Computed values

Calculations on CsPaSe2Cl (P21/m) with r2SCAN+rVV10 yield a magnitude of ms(Pa) with SOC of 0.85 Bohr magnetons.

Calculations on Cs3AmO2Cl4 (C2/c) with r2SCAN+rVV10 yield a magnitude of ms(Am) with SOC of 3.25 Bohr magnetons, a magnitude of ms(O) with SOC of 0.17 Bohr magnetons and a total ms (with SOC) of 3.86 μB per formula unit.